DFT results

compound & symmetry & functional & surface energy [J/m2] \\
\hline
(112)-oriented MnPV surface & #62 & r²SCAN+rVV10 & 2.08 \\
(010)-oriented ordered Cu$_{2}$Sn$_{0.5}$Si$_{0.5}$Te$_{3}$ surface & #1 & r²SCAN+rVV10 & 0.49 \\